Computed values

At the r²SCAN+rVV10 level, a top Ni atom (originally bonded to 5 O) carrying 1 tfac (the surface has 1 H on its O atoms; tfac = trifluoroacetylacetonate) on bare NiO(100) (1.38 nm² cell) shows a Bader net atomic charge (NAC) of Ni of 1.27 e, a total ligand charge from Bader analysis of -0.78 e, an outward shift of the Ni atom of 0.06 Å, a length of the shortest bond between Ni and a surface atom of 2.03 Å and a N$_b$(Ni–surface), remaining of 5.
According to r2SCAN, interstitial Ni (Ni$_\text{i}$) in alpha-AlF$_3$ in R$\bar{3}$c, rhombohedral has a Bader charge of the Ni atom in charge state -1 of -0.51 e.